Within revPBE, the TiGe2O6(001) surface in C2 (11.6 Å film) is found to have an ionization potential (IP) of 8.09 eV. the BaYbPBr(11-20) surface in R3m (4.4 Å film) was studied in PBE (remark: 4f levels left out), where its ionization potential (IP) equals 3.39 eV. Within PBE, the Hf3Sb(0001) surface in P6_3/mmc (5.2 Å film) is found to have a calculated energy gap of 0.00 eV. Ta3WO8 in C2/m was studied in PBEsol, where its average distance from Ta to its 6 nearest neighbors equals 2.045 angstrom. Within PBEsol, neutral In on the Ga site (In(Ga)) in CuPt-ordered InGaAs2 in R3m (28-atom cell) is found to have an average outward displacement of the defect's nearest neighbors of 0.137 angstrom and a greatest distance moved by any host atom of 0.137 angstrom. Neutral Te on the Bi site (Te(Bi)) in a sheet of SnBiSbTe4 (28-atom cell) was studied in PBEsol (remark: doubtful: the moment doesn't fit the electron count, so bands are partly filled on this k-mesh), where its total spin moment per cell equals 0.524 μB and its highest spin moment of any atom equals 0.177 μB. Within PBE+D3(BJ), InGa5Se4S2 in Cm is found to have a formation energy per atom of -0.60 eV atom⁻¹. Within PBE, the Cu4TiS4(001) surface in I-42m (16.0 Å film) is found to have an avg. NN distance r_NN of 2.309 angstrom, a z_max − z_min of the slab's atomic positions of 13.48 angstrom and a smallest interatomic separation of 2.249 angstrom. Within PBEsol, the (010) surface of Y2Sc3N5 in Immm (7.0 Å film) is found to have a surface energy of 1.21 J/m². A Pb dopant on an Al site (Pb(Al)) in wurtzite AlN in P6_3mc (under +1% of biaxial strain in the (0001) plane, 2.78% Pb) was studied in PBEsol, where its lattice parameter a equals 3.138 angstrom, its cell parameter along the c axis equals 5.017 angstrom, its ⟨d⟩ from the doped site to its 4 NNs equals 2.236 angstrom and its per-atom volume change ΔV/V_0 equals 1.145 %. Within LDA, a sheet of Ge4STe2Se is found to have an ionization potential (IP) of 4.32 eV. An I dopant on a Se site (I(Se)) (site 3 of 3) in Mo2SSe3 in P3m1 (1 in 12) was studied in PBE+D3(BJ), where its substitutional energy equals 1.38 eV.